Calculated properties

Q: What does HSE06 give for LiPtSn in F-43m?
A: The volume is 19.4 Å³/atom.

Task: estimate the GW (G0W0@PBEsol) result for BeCd₃HgS₅ in P1.
Answer: theoretical band gap 1.96 eV

Q: What does PBEsol give for ScTi₂Co₃ in P4/mmm?
A: The density of states within about 0.4 eV of the Fermi level is 1.013 states/eV per atom, the spin polarisation near the Fermi level is 0.25 % and the largest spin moment on one atom is 0.234 μB.

Q: What does PBEsol give for the (10-10) surface of Sc2SiTe in R-3m (4.5 Å film)?
A: The density of states within about 0.2 eV of the Fermi level is 0.858 states/eV per atom.

Task: estimate the PET-OMat-S (machine-learned potential) result for a neutral Ga vacancy (VGa) in Ga₂S₂Se in I4₁md (40-atom simulation cell, with respect to the elemental phases).
Answer: formation energy 3.09 eV

Task: estimate the PBEsol+D3(BJ) result for the (100) surface of K2NiF4-type Ca2SiO4 in I4/mmm (5.3 Å film) (remark: doubtful: it includes the strain energy of another functional's geometry).
Answer: surface energy 1.80 J/m2

Task: estimate the optB88-vdW result for substitutional Sc on the Mo site (ScMo) (site 2 of 2) in WTiMo₂S₈ in Pmm2 (1 out of 4) (remark: doubtful: it includes the strain energy of another functional's geometry).
Answer: substitution energy -0.89 eV

Q: What does PBEsol give for IrNi₅Cu₂ in Immm?
A: The density of states within about 0.4 eV of the Fermi level is 1.520 states/eV per atom, the spin polarisation near the Fermi level is -10.63 % and the largest spin moment on one atom is 0.163 μB.